Q: What does r²SCAN+rVV10 give for a surface Ge atom (bonded to 3 Ge, and to N of the adsorbate; 0.5 Å below the adsorbate-free surface's top heavy atom) beside intact adsorbed trisilylamine on clean (100) surface of germanium with p(2×2) ordering of buckled dimers (coverage 0.78 × 10¹⁴ cm⁻²) (remark: at best metastable, as a reacted form is lower)?
A: The smallest bond length d(Ge–Ge) is 2.49 Å, the upper end of the Ge–Ge bond-length range is 2.57 Å and the germanium–nitrogen bond distance to the adsorbate is 2.21 Å.

Q: What does r²SCAN+rVV10 give for a surface Ge atom (bonded to 3 Ge, and to O of the adsorbate; 3.3 Å below the adsorbate-free surface's top heavy atom) beside reacted O3 (split into 2 × O (on Si) and O (on Ge and Si)) on Si₀.₅Ge₀.₅(100)(2×1) surface with one chlorine atom bonded to each end of every dimer (coverage 0.82 × 10¹⁴ cm⁻²) (remark: one random arrangement of the alloy; other products may be lower)?
A: The smallest bond length d(Ge–Ge) is 2.40 Å, the upper end of the Ge–Ge bond-length range is 2.43 Å and the germanium–oxygen bond distance to the adsorbate is 1.79 Å.